Decohesion at a (01-12) layer of interstitial hydrogen atoms in LiTaO3 (R3c) (LiNbO3-type structure, 7.12 H per nm² or 2 per primitive surface cell, charge-neutral cell, cleaved between atomic planes 1.03 Å apart, Li-terminated on one side and O-terminated on the other) was studied in PBEsol on rescaled r²SCAN geometries (remark: not checked against measurements; may depend on the slab's thickness), where its segregation energy per H atom from the bulk to the relaxed fracture surface (negative for an embrittler) equals -1.01 eV, its relative change in relaxed W_sep vs. the pure crystal equals -57.7 % and its relaxed cleavage energy (sum over both faces) equals 0.847 J/m².
surface-bound Ir(c-C(CH2CH2)CHCHCHCH) on Ir (100) was studied in RPBE//rev-vdW-DF2 (remark: the same calculation in rev-vdW-DF2 missed its lab check; an adsorbate's ring lies on the surface, and has nearly left its metal), where its formation energy referenced to solid Ir and gas-phase CH4 and H2 equals 7.42 eV.
gaseous PH2(SH) (name: (sulfanyl)phosphine) was studied in binary-encounter-Bethe (BEB) theory on G0W0 levels//ωB97X-D3(BJ) (remark: not checked against measurements), where its ionization rate constant Kiz for Maxwellian electrons at Te = 2 eV equals 3.3e-16 m³/s, its ionization rate constant Kiz for Maxwellian electrons at Te = 3 eV equals 2.6e-15 m³/s, its ionization rate constant Kiz for Maxwellian electrons at Te = 5 eV equals 1.5e-14 m³/s and its ionization rate constant Kiz for Maxwellian electrons at Te = 10 eV equals 7.3e-14 m³/s.
rutile GeO2 (P42/mnm) with Sb on 6.25% of the Ge sites (2.2×10²¹ cm⁻³) (periodic array of neutral dopants, at the undoped r2SCAN lattice, site symmetry mmm) was studied in DFT (r2SCAN) (remark: not checked against measurements), where its mean nearest-neighbour distance of antimony equals 1.966 Å, its minimum nearest-neighbour distance of Sb equals 1.963 Å, its largest first-shell Sb–neighbor separation equals 1.971 Å, its off-centre displacement of antimony equals 0.00 Å and its average first-nearest-neighbor (1NN) distance at the host site prior to substitution equals 1.888 Å.
solid Fe(C14H15)(C5Me5) (C14H15 has SMILES Cc1c2c(c(C)[c-]3cccc13)CCC2) (crystalline molecular solid, P-1 symmetry, primitive-cell Z = 2) was studied in rev-vdW-DF2 (remark: this method missed its lab check on differences between like compounds; melting and decomposition are ignored; this method overstates metal-organics' vapor pressures, on average over tenfold; this functional's sublimation energies depend on the pseudopotentials), where its log10 of the 25 °C saturation vapor pressure in Pa equals -5.8, its log10 of the 125 °C saturation vapor pressure in Pa equals 0.1, its log10 of the 175 °C saturation vapor pressure in Pa equals 2.0, its log10 of the 225 °C saturation vapor pressure in Pa equals 3.5 and its T_subl at p_sat = 1 Torr equals 453 K.
Within CCSD(T)//ωB97X-D3(BJ), the gas-phase dissociative electron attachment e⁻ + Sc(OH)(OEt)2 → Sc(OH)(OEt) + OEt⁻ (remark: not checked against measurements) is found to have a reaction threshold energy from thermochemistry at 0 K of 3.40 eV.
Within ωB97M-V/C-PCM//B3LYP-D4, the aqueous cleavage of the Si-Ge bond of Si(OH)2F-GeH3 (a cluster model of SiGe) by HF (3 further explicit waters, etchant at 1 mol/L, associative path) (remark: this method missed its lab check) is found to have a G_rel of the reactant complex (RC) at 25 °C, with the infinitely separated reactants set to zero of 27.0 kJ mol⁻¹, a ΔG(separated reactants → TS1) for Si-F formation with 2 H transfers at 25 °C of 42.5 kJ mol⁻¹, a free energy of intermediate 1 (adduct) at 25 °C with respect to the separated reactants of 29.7 kJ mol⁻¹, a Gibbs free energy of TS2 (Si–Ge bond cleavage) relative to the separated reactants at 25 °C of 67.3 kJ mol⁻¹, a relative Gibbs energy ΔG of INT2 (bond cleaved, incoming group bound to the central atom, 25 °C, separated reactants as zero) of 54.1 kJ mol⁻¹ and a product-complex free energy at 25 °C, referenced to the free reactants of -96.7 kJ mol⁻¹.
An N atom (in N2O; bonded to N and O) of reacted N2O (turned into CH3N2O (with CH3 from the slab, on Si)) on Si(111) with a full monolayer of CH3 in on-top sites (adsorbed at a surface density of 0.87 × 10¹⁴ per cm²) was studied in HSE06 ΔSCF on r²SCAN+rVV10 geometries (remark: not checked against measurements; other products may be lower; less sure, as electrons probably drifted into a level that the hole pulls down), where its core-level N 1s binding-energy shift (relative to N bonded to N and O in gaseous N2O) equals -7.78 eV.